Calculated properties

Crystal	Method	Remark	ZPE change on adsorption [eV]	net adsorbate charge (Bader partitioning of the electron density) [e]	Adsorption-induced work function change at a coverage of one adsorbate per 1.03 nm² [eV]	Maximum harmonic vibrational wavenumber of the adsorbate [1/cm]
Zn(C2H5)Cl* on Ir(111)	rev-vdW-DF2	a bond is so stretched that an adsorbate may be little more than its pieces; some starts fell apart, so it may be short-lived	-0.01	0.00	-0.21	3005